Computed values

Crystal, Symmetry, System, Theory, Remark, Result
Bi₂S₃, "R-3m, No. 166", -, HSE06+D3, -, net magnetic moment μ 0.00 μB/atom
MoP2, Cmc21, interstitial He, r²SCAN, in a cell of 12 atoms, E_bind (single He interstitial) -3.03 eV; effective volume of one added helium atom 6.4 Å³
ZnBeSi₂N₄, "Pc, No. 7", -, "the study of doping limits (r²SCAN, against HSE06's band edges)", -, p-type doping limit above the VBM 1.83 eV; n-type doping limit below the conduction band minimum 1.88 eV; larger of the doping-limit offsets EC − E_lim(n) and E_lim(p) − EV 1.88 eV
CaTi₂SnO₆, "Amm2, No. 38", -, DD-RSH-CAM with spin-orbit coupling, -, theoretical band gap 3.83 eV